Simulation summary

crystal  symmetry  case  method  remark  result
the reaction WF6* → WF5* + F* on Si-terminated tetragonal WSi2(112) precovered with 14.5 Si per nm²  -  1.24 nm² cell  RPBE//rev-vdW-DF2  the search may have missed a lower arrangement of the layer; the saddle is mainly another motion than the bond's breaking; it binds differently on the clean surface; the clean surface's value is doubtful  ΔE_TS relative to the clean surface (gas-phase reference for both) 0.33 eV
bare p(2×2) buckled-dimer (100) surface of germanium modified by adding 9.4 chlorine atoms per square nanometer  -  recoil ejection of GeCl3 from the surface, T = 0 K, supercell area 1.28 nm², one trajectory following a 2.729 eV outward normal recoil of the whole GeCl3 species, with its Ge atom 1.39 Å deeper than the topmost atom and 1 Ge–Ge bond to the surface  r2SCAN molecular dynamics  may be off, as the trajectory didn't conserve energy well  out-of-plane translational kinetic energy of the GeCl3 group at time 34.08 fs 2.17 eV; out-of-plane translational kinetic energy of the GeCl3 group at time 69.81 fs 1.41 eV; out-of-plane translational kinetic energy of the GeCl3 group at time 114.46 fs 0.73 eV; out-of-plane translational kinetic energy of the GeCl3 group at time 185.91 fs 0.25 eV; out-of-plane translational kinetic energy of the GeCl3 group at time 315.41 fs 0.08 eV
low-cristobalite SiO2 (101) facet carrying trimethylsilyloxy groups at 2.4/nm² and OH at 2.4/nm²  -  C atom (bonded to 3 H and Al) of intact adsorbed AlMeCl2, coverage 0.61 × 10¹⁴ cm⁻²  HSE06 ΔSCF on r2SCAN+rVV10 geometries  not checked against measurements; one of several forms of this termination  core-level C 1s binding-energy shift (relative to C bonded to 3 H and Al in gaseous AlMeCl2) -2.06 eV
amorphous oxide with a metal composition of In:Ga:Zn = 2:1:1  -  O atom (bonded to 3 In at 2.12 to 2.20 Å), pristine structure from quench run 8  DFT (r2SCAN)  such values missed their lab check; a learned potential made the glass  oxygen-17 quadrupolar coupling C_Q 4.81 MHz; electric-field-gradient (EFG) asymmetry η 0.71
gaseous Si(SiH3)Cl2  -  name: dichloro(silyl)silicon  binary-encounter-Bethe (BEB) theory on G0W0 levels//ωB97X-D3(BJ)  not checked against measurements  total electron-impact ionization cross section Q_ion(70 eV) 14.8 Å²; total electron-impact ionization cross section Q_ion(100 eV) 13.8 Å²; total electron-impact ionization cross section Q_ion(200 eV) 10.3 Å²; total electron-impact ionization cross section Q_ion(500 eV) 5.74 Å²; total electron-impact ionization cross section Q_ion(1000 eV) 3.40 Å²
a-In-Zn-O (cation ratio In:Zn = 5:1)  -  O atom (neighbours In at 2.12 Å (which has 5 O), In at 2.18 Å (5 O), In at 2.18 Å (6 O), In at 2.24 Å (6 O)), quenched, defect-free, sample ID 5, 1 eV broadening applied, energy calibrant: measured ZnO peak  r2SCAN with half a core hole  not checked against measurements; a learned potential made the glass  O K-edge XANES peak height (absolute cross section, peak 1 of 3) 1.20 Mb; peak absorption cross section at the oxygen K edge (2nd peak out of 3) 0.67 Mb; σ_abs at the 3rd of 3 O K-edge peaks 0.92 Mb
zinc-blende AlAs  F-43m  interstitial H next to interstitial H, charge 0, atom: As with 4 Al at 2.46 to 2.49 Å, 2.5 Å from the defect  r2SCAN ΔSCF  such values missed their lab check; one k-point can split like atoms by about 0.3 eV  As 3d XPS chemical shift relative to the defect-free host 0.01 eV; As 3d initial-state CLS vs. defect-free bulk 0.05 eV; screening contribution to the As 3d binding-energy shift with respect to the pristine crystal -0.04 eV
β-Si3N4(0001) termination carrying 6.0 NH2 + 6.0 NH per nm²  -  C atom (in C5H4F3O2, which has no bond to the surface; bonded to H and 2 C) of reacted trifluoroacetylacetone (enol) (split into C5H4F3O2 (with no bond to the surface) and H (on N)), coverage 0.67 × 10¹⁴ cm⁻²  r2SCAN ΔSCF on r2SCAN+rVV10 geometries  not checked against measurements; other products may be lower  core-level C 1s binding-energy shift (relative to C bonded to H and 2 C in gaseous Htfac) -2.85 eV; initial-state part of the C 1s shift (relative to C bonded to H and 2 C in gaseous Htfac) -1.80 eV; final-state (screening) part of the C 1s shift (relative to C bonded to H and 2 C in gaseous Htfac) -1.05 eV
bare RuAl(110)  -  surface Ru atom (bonded to 6 Al and 4 Ru, and to 2 C of the adsorbate; 0.2 Å above the adsorbate-free surface's top heavy atom; one of 2 alike) beside intact adsorbed RuCp2, coverage 1.00 per nm²  r2SCAN+rVV10  partly dissociated, with a bond stretched by over 18%; at best metastable, as a reacted form is lower  shortest Ru-Al bond distance 2.54 Å; longest Ru–Al bond 2.72 Å; minimum Ru–Ru bond length 2.93 Å; Ru-Ru bond length (max) 3.16 Å; minimum substrate–adsorbate bond length d(Ru–C) 2.16 Å; longest Ru–C bond length to the adsorbate 2.29 Å
the gas-phase dissociative ionization e⁻ + NbCl5(thf) → NbCl4(thf)⁺ + Cl + 2 e⁻  -  thf: tetrahydrofuran  B2GP-PLYP-D3(BJ)//ωB97X-D3(BJ)  not checked against measurements  thermochemical threshold E_th(0 K) 9.97 eV
MoN (molybdenum mononitride)  Pnma, No. 62  S at a vacancy trap on the Mo sublattice, S in a Mo vacancy surrounded by 5 Mo and 4 N, N host atoms displaced from ideal sites, vacancy creation included, S supplied from S2 gas, removed Mo to pure Mo  r2SCAN+rVV10 on rescaled r2SCAN geometries  not checked against measurements; the defect's cell may have distorted, which slightly raises its energy  solution energy E_sol excluding zero-point energy 3.06 eV; ΔE_sol (with r2SCAN ZPE correction) 3.11 eV
low-density amorphous structure of InGaZnO4 at 4.75 grams per cubic centimetre  -  O atom (bonded to 2 In and 1 Zn; to 2 In and 2 Zn without the defect; 2.72 Å from the defect) at an O vacancy holding one H (charge -1; as H on metal; the missing O was bonded to 3 In; nearest metals In at 1.7 Å, In at 1.7 Å, In at 2.2 Å, Zn at 3.1 Å and Zn at 3.3 Å)  DFT (r2SCAN)  not checked against measurements; a learned potential made the glass; it may ionize in a larger cell; metals trap two of the electrons, and in HSE06 such forms are almost never as stable as charge +1; without the cell's charged background, about 0.2 eV higher per unit of positive charge; with the core hole its sign may differ  ΔE_B(O 1s, initial state) with respect to the pristine-film O average -0.79 eV; initial-state O 1s core-level binding energy shift relative to the same atom in the defect-free structure -0.48 eV
otherwise bare β2(2×4)-reconstructed GaAs(001) surface  -  reaction Al(CH3)2* → AlCH3* + CH3* (decomposition of an adsorbed fragment; the group's CH3 moves to a surface Ga atom that is two bonds from its site, and its Al atom bonds to a surface As atom that is bonded to its site) at a threefold atom at the trench's edge and the dimer atom that it bears (Ga-CH3 and As-Al(CH3)2), slab model with a 2.55 nm² lateral cell  r2SCAN+rVV10  the surface rearranged as it relaxed  ΔE_ZPE of activation -0.01 eV; zero-point vibrational energy (ZPVE) correction to the reaction energy 0.01 eV
a-Ga-Zn-O (cation ratio Ga:Zn = 1:1)  -  Ga atom (bonded to 5 O; to 4 O without the defect; 3.77 Å from the defect) at an O vacancy (charge 0; the missing O was bonded to 2 Ga and 1 Zn; nearest metals Ga at 1.5 Å, Ga at 1.6 Å, Zn at 2.3 Å, Zn at 3.3 Å and Ga at 3.6 Å)  DFT (r2SCAN)  not checked against measurements; a learned potential made the glass; with the core hole its sign may differ  ΔE_B(Ga 1s, initial state) with respect to the pristine-film Ga average -0.12 eV; initial-state Ga 1s core-level binding energy shift relative to the same atom in the defect-free structure -0.04 eV
otherwise adsorbate-free GaSb(110) surface  -  reaction C(CH3)3* → H* + CH2C(CH3)2(g) (β-hydride elimination; the group's β H atom goes to a surface Sb atom that is bonded to its site) at two bonded surface atoms (Ga-C(CH3)3 and bare Sb), slab model with a 1.58 nm² lateral cell  RPBE//r2SCAN+rVV10  not checked against measurements; a lower path may exist  barrier height with respect to the start of the path 1.90 eV; reverse activation barrier measured from the adsorbed final state 0.64 eV
SiC (silicon carbide)  F-43m, No. 216  vacant C site at the perfect dislocation of pure screw character, Burgers vector 1/2⟨110⟩, line along ⟨110⟩, core structure: glide set, reconstructed with a double period, one defect per 12.3 Å of line  DFT (r2SCAN)  this method missed its lab check in Si; may include the metastable core's own relaxation  dislocation binding energy for a Fermi level 0.28 eV above the valence band maximum, positive if attractive 2.34 eV; dislocation binding energy for a Fermi level 1.72 eV above the valence band maximum, positive if attractive 3.47 eV
reaction Al(N(CH3)2)2F* → Al(N(CH3)2)F* + N(CH3)2* on Al-terminated D023-ZrAl3(110)  -  -  r2SCAN+rVV10//rev-vdW-DF2  this method puts whole depositions too far uphill  reaction energy with each species adsorbed separately -0.06 eV
polar orthorhombic (Pca21) HfO2 with Y on 6.25% of the cation sites and compensating vacancies on 1.56% of the O sites  -  (111) thin film, in-plane biaxial strain +2%, one Hf30Y2O63 quasirandom supercell, homogeneous ferroelectric switching along the polar/spacer layer-exchange path  HSE06 on r2SCAN+rVV10 geometries  another path to the same state is lower  calculated E_gap (at the transition state) 5.14 eV
product complex of the gas-phase protolysis Rh(EtCp)(CO)2 + PH3 → Rh(PH2)(CO)2 + EtCpH  -  singlet; EtCpH: 1-ethylcyclopentadiene  r2SCAN-D4//ωB97X-D3(BJ)  not checked against measurements  relative enthalpy at 298 K (vs. separated reactants) 31.2 kJ mol⁻¹
the gas-phase abstraction Rh(MeCp)(chd) + O → Rh(cyclo[CH2CHCHCHCHCH])(MeCp) + OH  -  chd: 1,3-cyclohexadiene  ωB97M-V//ωB97X-D3(BJ)  this method missed its lab check on transition metals' reaction enthalpies  enthalpy of reaction at 298 K -91.5 kJ mol⁻¹; Gibbs free energy change for the reaction at 100 °C and 1 bar -105.3 kJ mol⁻¹; Gibbs free energy change for the reaction at 200 °C and 1 bar -109.1 kJ mol⁻¹; Gibbs free energy change for the reaction at 300 °C and 1 bar -112.9 kJ mol⁻¹; Gibbs free energy change for the reaction at 400 °C and 1 bar -116.8 kJ mol⁻¹
SiHI2(a) → SiI2(a) + H(a) on Si-terminated Mo3Si(110) predosed to a coverage of 4.4 Cl atoms/nm²  -  slab area 1.35 × 10⁻¹⁴ cm² per cell  harmonic transition-state theory on r2SCAN+rVV10//rev-vdW-DF2  the same calculation in rev-vdW-DF2 missed its lab check on clean surfaces' barriers; the layer rearranges into a higher form than its reference, and a lower one may exist  base-10 logarithm of the forward reaction rate constant in s⁻¹ at 200 °C 10.8; base-10 logarithm of the forward reaction rate constant in s⁻¹ at 300 °C 11.3; base-10 logarithm of the forward reaction rate constant in s⁻¹ at 400 °C 11.6
initially bare Si(100), with buckled dimers (p(2×2)), after adsorbing 13.5 S per nm²  -  1.18 nm² cell  r2SCAN+rVV10  a rebuilt layer, which a real surface needn't reach; from a provisional projection  ICOHP(S-Si), mean for added S bonded to 2 Si -6.35 eV; mean sulfur–silicon bond order (ICOBI) for added sulfur bound to 2 Si 0.91
wurtzite gallium nitride  P6_3mc, No. 186  Mn on the Ga site neighboring Sn on the Ga site, minimum-energy configuration at every charge state  DD-r2SCAN  not checked against measurements  V_rel (q = +1, E_F = VBM) 8.2 Å3; relaxation volume ΔV_rel of the +1 charge state, Fermi energy at the conduction band edge 14.2 Å3; strain derivative of the defect formation energy, dE_f/dε, for biaxial tension in the (001) plane, q = +1, E_F at the VBM -243 meV/%; rate of change of the formation energy with uniaxial-stress tensile strain along [100], q = +1, Fermi energy at the valence band edge, lowest value over orientations -106 meV/%; max. dE_f/dε over orientations (uniaxial stress ∥ [100], tensile ε > 0, q = +1, E_F = E_VBM) -67 meV/%
amorphous oxide with a metal composition of In:Ga:Zn = 2:1:2  -  In atom (bonded to 5 O; 3.65 Å from the defect) at an O vacancy with one H 3.2 Å away (charge -1; as H on metal; the missing O was bonded to 1 In, 1 Ga and 2 Zn; the metals nearest to the vacant site are Ga at 1.5 Å, In at 1.9 Å, Zn at 2.2 Å, In at 3.0 Å and In at 3.6 Å)  HSE06 on r2SCAN geometries  such values missed their lab check, which had only other elements; a learned potential made the glass; metals trap two of the electrons, and in HSE06 such forms are almost never as stable as charge +1  C_Q (e²qQ/h) of ¹¹⁵In 272 MHz
C54-TiSi2(111) surface step SiH2I2(a) → SiH2I(a) + I(a) (Si-terminated, 10.3 CH3/nm² preadsorbed)  -  slab area 1.36 × 10⁻¹⁴ cm² per cell  harmonic transition-state theory on optB88-vdW//rev-vdW-DF2  the same calculation in rev-vdW-DF2 missed its lab check on clean surfaces' barriers; the surface itself rearranges; the layer rearranges into a lower form than its reference; the layer has a lower arrangement that the search missed; counts from the reactant's rearranged layer; may include a further rebuilding of the surface; the barrier may be too low, as DFT didn't follow the whole path  base-10 logarithm of the forward reaction rate constant in s⁻¹ at 200 °C -4.5; base-10 logarithm of the forward reaction rate constant in s⁻¹ at 300 °C -1.3; base-10 logarithm of the forward reaction rate constant in s⁻¹ at 400 °C 0.9
zinc blende AlN with Li on 2.08% of the cation sites and Ti on 4.17% of the cation sites  -  stress-free, one quasi-random Al45Ti2LiN48 cell  DFT (r2SCAN)  not checked against measurements  ΔE relative to wurtzite 59.3 meV per formula unit
zincblende GeSi  F-43m, No. 216  Cr on the Ge site, ordered structure, charge state -1, 3 unpaired electrons  hybrid DFT (HSE06)  rough, as its electronic state depends on the k-points  shortest Cr–Si distance around Cr (×3) 2.42 Å; interatomic distance r(Cr–Si) to the 4th closest Si atom 2.42 Å
clean Ti(0001)  -  O atom (bonded to 6 Ti of the surface) of reacted Mo(CO)6 (split into C4MoO4 (on Ti), C (on Ti), O (on Ti) and CO (on Ti)), coverage 0.84 × 10¹⁴ cm⁻²  PBEsol ΔSCF on r2SCAN+rVV10 geometries  its lab check passed, but had no case like this; other products may be lower  O 1s core-level binding energy (CLBE, Fermi-level reference, aligned to one measured peak) 532.06 eV
(0001)-oriented hexagonal La2O3 with a hydroxylated surface (OH coverage: 10.0 nm⁻²)  -  band of the O-H stretch of weakly hydrogen-bonded OH bonded to three La (the lower in wavenumber of 2 such; one mode per cell) at the reacting site after the step O-HfCl3* + H2O → O-HfCl2(OH)* + HCl (earlier: HfCl4 binds at O-H and loses Cl as HCl), computational cell 1.2 nm² in area  r2SCAN+rVV10  not checked against measurements; one of several forms of this termination; the product may have lower forms  IR intensity per cell with the field normal to the surface 41 km/mol
IrSi (iridium monosilicide)  Pnma, No. 62  Ru on the Ir site, chemical potentials bounded by the elemental phases or spontaneous vacancy formation, competing compounds not considered  optB86b-vdW on r2SCAN geometries  not checked against measurements  dissolution energy of Ru from bulk Ru (Ir-rich) 0.37 eV; dissolution energy of Ru from bulk Ru (Si-rich) -0.93 eV
C_i near the a-Al2O3/a-InGaZn4O7 interface  -  0.1 Å into the amorphous Al2O3 from interface 2, bonded to 2 O + 1 Zn at charge +3, bonded to 1 Ga + 1 O + 1 Zn at charge 0, Fermi level at the VBM of amorphous InGaZn4O7, against graphite  DFT (r2SCAN)  one site in one model; includes a wider rearrangement of the stack; the defect moves or rebonds away from this site; not checked against measurements  E_f (q = +2) -1.43 eV
freestanding Hf0.5Zr0.5O2 membrane with (112) faces and 8 cation layers, derived from the tetragonal P42/nmc polymorph  -  2 H2O adsorbed on each side of the slab per 37 Å² cell, Hf and Zr on alternating planes, indexed to a 3.6 × 3.6 × 5.2 Å bulk cell  r2SCAN+rVV10  not checked against measurements; it may have no barrier to the lower form; sensitive to the arrangement of H; only metastable  percent change in the distance between cation planes 1 and 2 with respect to the bulk (counting from the side with the higher vacuum level) -6.5 %; percent change in the distance between cation planes 2 and 3 with respect to the bulk (counting from the side with the higher vacuum level) 5.6 %; percent change in the distance between cation planes 3 and 4 with respect to the bulk (counting from the side with the higher vacuum level) -1.3 %; percent change in the distance between cation planes 4 and 5 with respect to the bulk (counting from the side with the higher vacuum level) 1.0 %; percent change in the distance between cation planes 5 and 6 with respect to the bulk (counting from the side with the higher vacuum level) -0.5 %; percent change in the distance between cation planes 6 and 7 with respect to the bulk (counting from the side with the higher vacuum level) 4.3 %